Calculated properties

A C atom (bonded to 3 H and C; 1.8 Å below the adsorbate-free surface's top heavy atom) of intact adsorbed Hf(MeCp)2Me(OMe) on dehydrated amorphous SiO2 with strained, exposed Si sites and 1.4 free OH/nm² (0.69 nm⁻² coverage) was studied in HSE06 ΔSCF on r2SCAN+rVV10 geometries (remark: its lab check passed, but had no case like this; one small patch, and a learned potential made the glass; the surface is metastable, as it has a lower form), where its core-level C 1s binding energy (from the vacuum level of the adsorbate-free surface, calibrated to one measured line) equals 289.83 eV. A C atom (bonded to 2 H and 2 F) of intact adsorbed CH2F2 on amorphous Al2O3 with 7.2 OH groups/nm² (0.90 nm⁻² coverage) was studied in r2SCAN ΔSCF on r2SCAN+rVV10 geometries (remark: its lab check passed, but had no case like this; one small patch, and a learned potential made the glass; the surface is metastable, as it has a lower form; less sure, as electrons probably drifted into a level that the hole pulls down), where its core-level C 1s binding energy (from the vacuum level of the adsorbate-free surface, calibrated to one measured line) equals 295.80 eV. A C atom (in C8H25N4Zr; bonded to 3 H and N; one of 8 alike) of reacted Zr(NMe2)4 (turned into C8H25N4Zr (with H from the slab, on O)) on Si(100)-(2×1), with one OH and one H on each dimer, and every OH on the same side of the row (coverage 0.85 per nm²) was studied in HSE06 ΔSCF on r2SCAN+rVV10 geometries (remark: its lab check passed, but had no case like this; other products may be lower), where its core-level C 1s binding energy (from the vacuum level of the adsorbate-free surface, calibrated to one measured line) equals 290.17 eV. Within PBEsol ΔSCF on r2SCAN+rVV10 geometries, a C atom (bonded to H, N and C; one of 2 alike) of intact adsorbed pyridine on pristine Si0.5Ge0.5(100) with buckled dimers in a p(2×2) arrangement (0.82 nm⁻² coverage) (remark: one random arrangement of the alloy; less sure, as electrons probably drifted into a level that the hole pulls down) is found to have a core-level C 1s binding energy (from the vacuum level of the adsorbate-free surface, calibrated to one measured line) of 290.77 eV. A C atom (bonded to H and 2 C; C-C 1.38 to 1.40 Å) of gaseous benzotriazole (molecule in isolation) was studied in r2SCAN ΔSCF on r2SCAN+rVV10 geometries, where its core-level C 1s binding energy (from the vacuum level, calibrated to one measured line) equals 290.57 eV, its core-level C 1s binding-energy shift (relative to C bonded to 4 H in gaseous CH4) equals -0.27 eV, its initial-state part of the C 1s shift (relative to C bonded to 4 H in gaseous CH4) equals 1.19 eV and its final-state (screening) part of the C 1s shift (relative to C bonded to 4 H in gaseous CH4) equals -1.46 eV. A C atom (bonded to H and 2 O) of intact adsorbed HCOOH on surface-hydroxylated m-HfO2(-111) (2.3 OH_t and 2.3 OH_br per nm²) (0.76 nm⁻² coverage) was studied in r2SCAN ΔSCF on r2SCAN+rVV10 geometries (remark: its lab check passed, but had no case like this; at best metastable, as a reacted form is lower; less sure, as electrons probably drifted into a level that the hole pulls down), where its core-level C 1s binding energy (from the vacuum level of the adsorbate-free surface, calibrated to one measured line) equals 294.43 eV. A C atom (in C3H7Cl2Si; bonded to 3 H and C) of reacted Si(nPr)Cl3 (split into C3H7Cl2Si (on O and Zr) and Cl (on Zr)) on hydroxylated monoclinic ZrO2(-111), with 4.5 bridging OH per nm² (coverage 0.75 per nm²) was studied in PBEsol ΔSCF on r2SCAN+rVV10 geometries (remark: its lab check passed, but had no case like this; other products may be lower), where its core-level C 1s binding energy (from the vacuum level of the adsorbate-free surface, calibrated to one measured line) equals 289.23 eV. Within PBEsol ΔSCF on r2SCAN+rVV10 geometries, a C atom (in C5MoO5; bonded to O and Mo, and to Co of the surface) of reacted Mo(CO)6 (split into C5MoO5 (on Co) and CO (on Co)) on adsorbate-free Co (0001) facet (1.19 nm⁻² coverage) (remark: its lab check passed, but had no case like this; other products may be lower) is found to have a core-level C 1s binding energy (from the Fermi level, calibrated to one measured line) of 285.67 eV. Within PBEsol ΔSCF on r2SCAN+rVV10 geometries, a C atom (bonded to 3 H and Sb; one of 3 alike) of intact adsorbed SbMe3 on bare Cu(111) (coverage 1.14 per nm²) (remark: its lab check passed, but had no case like this) is found to have a core-level C 1s binding energy (from the Fermi level, calibrated to one measured line) of 284.25 eV. Within RPBE ΔSCF on r2SCAN+rVV10 geometries, a C atom (bonded to H and 2 C, and to Mo of the surface; C-C 1.43 to 1.45 Å, C-surface Mo 2.20 Å; one of 2 alike) of intact adsorbed pyridine on adsorbate-free Mo (110) facet (0.89 nm⁻² coverage) (remark: its lab check passed, but had no case like this) is found to have a core-level C 1s binding energy (from the Fermi level, calibrated to one measured line) of 284.00 eV. A C atom (bonded to 4 C) of intact adsorbed dicobalt hexacarbonyl tert-butylacetylene on Ir(111), with a quarter layer of O in fcc hollows (2×2) (coverage 0.98 per nm²) was studied in r2SCAN ΔSCF on r2SCAN+rVV10 geometries (remark: its lab check passed, but had no case like this; at best metastable, as a reacted form is lower), where its core-level C 1s binding energy (from the Fermi level, calibrated to one measured line) equals 285.02 eV. Within HSE06 ΔSCF on r2SCAN+rVV10 geometries, a C atom (bonded to H and 2 C; the 2nd highest in binding energy of 3 such) of gaseous ethylbenzene (PhEt) (molecule in isolation) is found to have a core-level C 1s binding energy (from the vacuum level, calibrated to one measured line) of 290.07 eV and a core-level C 1s binding-energy shift (relative to C bonded to 4 H in gaseous CH4) of -0.77 eV. A C atom (in C5H9N2, which has no bond to the surface; bonded to 3 H and N; one of 2 alike) of reacted 1,3-dimethylimidazol-2-ylidene (turned into C5H9N2 (with H from the slab, with no bond to the surface)) on O/TiN(111) (1 ML in bulk-continuation N sites, 1/3 of the O present as OH) (1.08 nm⁻² coverage) was studied in RPBE ΔSCF on r2SCAN+rVV10 geometries (remark: its lab check passed, but had no case like this; an idealized termination; other products may be lower; the hole is probably overscreened in this small cell; a charge-transfer final state, so the main line may lie higher), where its core-level C 1s binding energy (from the Fermi level, calibrated to one measured line) equals 287.52 eV. Within r2SCAN ΔSCF on r2SCAN+rVV10 geometries, a C atom (in CO; bonded to O, and to Ru of the surface) of reacted CoCp(CO)2 (split into C6H5CoO (on Ru) and CO (on Ru)) on adsorbate-free Ru (0001) facet (0.99 nm⁻² coverage) (remark: its lab check passed, but had no case like this; other products may be lower) is found to have a core-level C 1s binding energy (from the Fermi level, calibrated to one measured line) of 285.63 eV. A C atom (in C2H3O; bonded to O and C, and to Co of the surface) of reacted acetic acid (split into C2H3O (on Co and Si) and OH (on Si)) on clean Si-Co-Si trilayer-terminated CoSi2(111) (0.91 nm⁻² coverage) was studied in RPBE ΔSCF on r2SCAN+rVV10 geometries (remark: its lab check passed, but had no case like this; other products may be lower), where its core-level C 1s binding energy (from the Fermi level, calibrated to one measured line) equals 285.08 eV. A C atom (bonded to 6 Ti at 2.02 to 2.16 Å; 4.0 Å from the defect's centre; 2.0 Å into the electrode from the electrode's outer plane) at O on C's site (2.1 Å into the electrode from the electrode's outer plane) in a stack of (001)-oriented monoclinic HfO2 between (001)-oriented Ti3AlC electrodes was studied in r2SCAN ΔSCF (remark: atoms' shifts narrowly missed their lab check; one small model of the interface; the stack's own moments are left out), where its core-level C 1s binding energy (from the Fermi level, calibrated to one measured line) equals 282.05 eV and its core-level C 1s binding-energy shift (relative to the mean line inside the electrode without the defect) equals 0.06 eV. A C atom (bonded to 2 O and C, and to O of the surface) of intact adsorbed acetic acid on hydroxylated wurtzite ZnO(0001) (5.6 bridging OH/nm²) (0.92 nm⁻² coverage) was studied in PBEsol ΔSCF on r2SCAN+rVV10 geometries (remark: the slab has an unscreened polarization field; the slab's own field lowers the top's lines by roughly 0.2 eV against the substrate's; at best metastable, as a reacted form is lower; a bond of the surface opens), where its core-level C 1s binding energy (from the vacuum level of the adsorbate-free surface, calibrated to one measured line) equals 291.95 eV. A C atom (bonded to 3 H and O) of intact adsorbed SiMe3(OMe) on bare RuAl(110) (coverage 1.00 per nm²) was studied in RPBE ΔSCF on r2SCAN+rVV10 geometries (remark: its lab check passed, but had no case like this; at best metastable, as a reacted form is lower), where its core-level C 1s binding energy (from the Fermi level, calibrated to one measured line) equals 286.28 eV. Within PBEsol ΔSCF on r2SCAN+rVV10 geometries, a C atom (bonded to O and W, and to Ni of the surface; one of 2 alike) of intact adsorbed W(CO)6 on pristine NiSi(010) in the Pnma setting with b as the smallest lattice parameter (0.89 nm⁻² coverage) (remark: its lab check passed, but had no case like this; the thin slab distorts; the surface is metastable, as it has a lower form; a bond of the surface opens) is found to have a core-level C 1s binding energy (from the Fermi level, calibrated to one measured line) of 285.88 eV. A C atom (in C2H5; bonded to 3 H and C) of the adsorbed product of the step ZnEt2 → ZnEt* + Et* on bare Rh(111) (coverage 1.01 per nm²) was studied in RPBE ΔSCF on r2SCAN+rVV10 geometries (remark: its lab check passed, but had no case like this; the product may have lower forms), where its core-level C 1s binding energy (from the Fermi level, calibrated to one measured line) equals 283.78 eV. Within PBEsol ΔSCF on r2SCAN+rVV10 geometries, a C atom (bonded to H, 2 C and Sr; one of 10 alike) of gaseous bis(cyclopentadienyl)strontium (SrCp2) (molecule in isolation) (remark: its lab check passed, but lacked some of these elements) is found to have a core-level C 1s binding energy (from the vacuum level, calibrated to one measured line) of 289.61 eV and a core-level C 1s binding-energy shift (relative to C bonded to 4 H in gaseous CH4) of -1.23 eV. Within r2SCAN ΔSCF on r2SCAN+rVV10 geometries, a C atom (bonded to H and 2 C) of gaseous propene (isolated molecule) is found to have a core-level C 1s binding energy (from the vacuum level, calibrated to one measured line) of 290.76 eV, a core-level C 1s binding-energy shift (relative to C bonded to 4 H in gaseous CH4) of -0.08 eV, an initial-state part of the C 1s shift (relative to C bonded to 4 H in gaseous CH4) of 0.73 eV and a final-state (screening) part of the C 1s shift (relative to C bonded to 4 H in gaseous CH4) of -0.81 eV. A C atom (in CH3; bonded to 3 H, and to Ga of the surface) of the adsorbed product of the step AlMe2* → AlMe* + Me* (earlier: AlMe3 monomer dissociates at its bond to Me) on InGaZnO4 (amorphous, bare surface) (0.86 nm⁻² coverage) was studied in r2SCAN ΔSCF on r2SCAN+rVV10 geometries (remark: its lab check passed, but had no case like this; one small patch, and a learned potential made the glass; the product may have lower forms), where its core-level C 1s binding energy (from the vacuum level of the adsorbate-free surface, calibrated to one measured line) equals 289.65 eV. A C atom (bonded to H, 2 N and Y; one of 3 alike) of gaseous tris(N,N'-diisopropylformamidinato)yttrium (Y(iPr-fmd)3) (molecule in isolation) was studied in PBEsol ΔSCF on r2SCAN+rVV10 geometries (remark: its lab check passed, but lacked some of these elements), where its core-level C 1s binding energy (from the vacuum level, calibrated to one measured line) equals 291.36 eV and its core-level C 1s binding-energy shift (relative to C bonded to 4 H in gaseous CH4) equals 0.52 eV.